Calculated properties

formula  system  theory  remark  result
thermal atomic layer deposition of Ru on Ru(10-11) using CpRu(CO)2Et and N2H4  doses: 10 Pa for 2 s then 100 Pa for 10 s, with 5 s purges  a mean-field microkinetic model on optB88-vdW//rev-vdW-DF2 (worse than guessing on published processes)  this model missed its lab check; the model has no sink for the precursor's carbon, so any that stays limits growth  lowest temperature of the ALD window (scanned from 50 to 400 °C) 375 °C
thermal ALD of Rh on Rh(100) using Rh(C2H4)2(acac) and O3  doses: 10 Pa for 2 s then 100 Pa for 10 s, with 5 s purges, acac: acetylacetonate  a mean-field microkinetic model on r2SCAN+rVV10//rev-vdW-DF2 (worse than guessing on published processes)  this model missed its lab check; the model has no sink for the precursor's carbon, so any that stays limits growth; saturation is unsure, as dense layers rebuild the surface  lowest temperature of the ALD window (scanned from 50 to 400 °C) 100 °C
thermal ALD process for MoSi2 with a MoI4 dose, then a Si3H8 dose, on Mo/Si-terminated tetragonal MoSi2(110)  doses: 10 Pa for 2 s then 100 Pa for 10 s, with 5 s purges  a mean-field microkinetic model on optB88-vdW//rev-vdW-DF2 (worse than guessing on published processes)  this model missed its lab check; growth from the precursor alone may be false; some by-products' volatility is assumed  lowest temperature of the ALD window (scanned from 50 to 400 °C) 275 °C; highest temperature of the ALD window (scanned from 50 to 400 °C) 400 °C